Within r²SCAN, MoCu2 [Fd-3m] (on the lattice of MoNi2) is found to have an EPC constant λ of 0.362 and an electron mean free path at room temperature of 4.716 nm.

Within r²SCAN, Cd2ZnTe3 [P3m1] (+1% biaxial strain in the (0001) plane, other dimensions held) is found to have a strain energy of 1.955 meV atom⁻¹ and an average in-plane stress (σxx + σyy)/2 (tensile > 0) of 0.930 GPa.

Within PET-OMat-S (machine-learned potential), WRuAg2 [Amm2] is found to have a heat of formation of 0.58 eV/atom.

Within HISS+SOC, hexagonal CdS (-1.5% uniaxial strain along [1-100]) is found to have a lowest zone-center optical phonon frequency (negative if imaginary) of 46.38 cm-1.